Computed values

## Zn2C (Pnnm), lithium substituting for zinc, substituted fraction x = 1/16
MACE-MPA-0 (machine-learned potential) results
substitution energy: -0.90 eV